Simulation summary

With MACE-MPA-0 (machine-learned potential), we obtain for MgZnAsH [R3̄m] an E_form of -0.25 eV per atom.
Calculations on Co2Ti3Al3 [P4/mmm] with DFT (r2SCAN) yield an E_form of -0.43 eV per atom.
With DFT (PBEsol), we obtain for Co₃PtAl₄ [Pmmm] an E_form of -0.67 eV per atom.
Calculations on Mg₂SnSiAs₄ [I4̄2m] with DFT (PBEsol) yield an E_form of -0.24 eV per atom.
Calculations on Y₂GaAl [P4/mmm] with hybrid DFT (HSE06) (remark: doubtful: it includes the strain energy of another functional's geometry) yield an E_form of -0.57 eV per atom.
With RPA@r²SCAN, we obtain for HfMoCN [P3m1] an E_form of -0.44 eV per atom.
With DFT (PBEsol), we obtain for PtAg [Pmmn] an E_form of 0.00 eV per atom.
Calculations on ScHfAl₄ [F4̄3m] with RPA@r²SCAN yield an E_form of -0.46 eV per atom.
With optB86b-vdW, we obtain for NpPt₂Ge₂ [I4/mmm] (remark: not the ground state; doubtful: it includes the strain energy of another functional's geometry) an E_form of -0.38 eV per atom.
Calculations on Ti₄AlC₂Te [P6̄m2] with r²SCAN+rVV10 (remark: doubtful: it includes the strain energy of another functional's geometry) yield an E_form of -0.79 eV per atom.
Calculations on La2FeAlSe6 [Fm-3m] with MACE-MPA-0 (machine-learned potential) yield an E_form of -0.99 eV per atom.
Calculations on MgAg₂SnTe₄ [Aem2] with DFT (r2SCAN) yield an E_form of -0.38 eV per atom.
Calculations on C₁₀H₆Te₂ [P1̄] with PET-OMat-S (machine-learned potential) (remark: doubtful: it includes the strain energy of another functional's geometry) yield an E_form of 0.13 eV per atom.
Calculations on As₄GeS₈ [F4̄3m] with DFT (PBEsol) yield an E_form of -0.18 eV per atom.
Calculations on MgCd2Zn2O5 [C222] with DFT (r2SCAN) yield an E_form of -1.69 eV per atom.
Calculations on SrCoGaO6 [P-31c] with r²SCAN-L (remark: doubtful: it includes the strain energy of another functional's geometry) yield an E_form of -1.44 eV per atom.
With rVV10, we obtain for C₄H₅N₃O₅ [P1̄] an E_form of -0.54 eV per atom.
Calculations on CuAgNi2Al2 [Amm2] with DFT (r2SCAN) yield an E_form of -0.26 eV per atom.
Calculations on Zr₄Ni₅Au₃Sn₄ [P4̄3m] with r²SCAN+rVV10 yield an E_form of -0.41 eV per atom.
Calculations on C₉H₇N₃ [P1̄] with DFT-LDA (remark: doubtful: it includes the strain energy of another functional's geometry) yield an E_form of 0.02 eV per atom.
Calculations on InSnBi [Fddd] with PET-OMat-S (machine-learned potential) yield an E_form of 0.07 eV per atom.
Calculations on Cd3Be3Se2Te4 [Cm] with MACE-MPA-0 (machine-learned potential) yield an E_form of -0.47 eV per atom.
With DFT-LDA, we obtain for L12 Fe₃Pt (remark: doubtful: it includes the strain energy of another functional's geometry) an E_form of 0.00 eV per atom.
Calculations on WPd₂NiGe₂ [P4̄m2] with rMS-RPBEl (remark: doubtful: it includes the strain energy of another functional's geometry) yield an E_form of -0.09 eV per atom.
Calculations on HgSnBi₂ [Pm3̄m] with r²SCAN+SOC (remark: doubtful: it includes the strain energy of another functional's geometry) yield an E_form of 0.18 eV per atom.
With SCAN+rVV10, we obtain for MgErIr4 [F-43m] an E_form of -0.75 eV per atom.
With BLYP, we obtain for SrTiSb₂ [R3̄m] (remark: doubtful: it includes the strain energy of another functional's geometry) an E_form of -0.70 eV per atom.
With AM05, we obtain for Ta₂FeIr₃ [Cmmm] (remark: doubtful: it includes the strain energy of another functional's geometry) an E_form of -0.56 eV per atom.
Calculations on LiInGa₄Se₈ [P4̄2m] with DFT (PBEsol) yield an E_form of -0.63 eV per atom.
With DFT (r2SCAN), we obtain for NiGe [C2/m] an E_form of -0.14 eV per atom.
With DFT (PBEsol), we obtain for Y₃ScGeBiS₂ [Pm] an E_form of -1.45 eV per atom.
Calculations on InGaPAs [Pmm2] with hybrid DFT (HSE06) (remark: doubtful: it includes the strain energy of another functional's geometry) yield an E_form of -0.39 eV per atom.